First-principles data

When InMe3 adsorbed on bare hexagonal La2O3(0001) (not dissociated, surface concentration 0.83E14 cm-2) is calculated with r2SCAN+rVV10, the shortest bond from adsorbate C to surface La is 3.17 Å, the shortest bond from adsorbate In to surface O is 2.21 Å and the largest change in In-C bond length on adsorption is 0.033 Å.